Computed values

YIrAsO (P4/nmm) was studied in HSE03, where its near-Fermi-level density of states (DOS, window half-width ≈ 0.4 eV) equals 0.251 states/eV per atom.
Within r²SCAN+SOC, the neutral hafnium self-interstitial (Hf_i) in Hf3AlCN (P-3m1) (48-atom cell, from the pure elements) (remark: doubtful: it includes the strain energy of another functional's geometry) is found to have an E_form of 2.0 eV.
CuNi3V4O14 (P1) was studied in r²SCAN (remark: doubtful), where its CBM effective mass equals 7.46 m0.
A neutral vacancy on the niobium sublattice (V_Nb) (site 3 of 3) in Nb3MoS7Se (R3m) (36-atom cell) was studied in r²SCAN+rVV10, where its near-Fermi-level density of states (DOS, window half-width ≈ 0.4 eV) equals 0.458 states/eV per atom.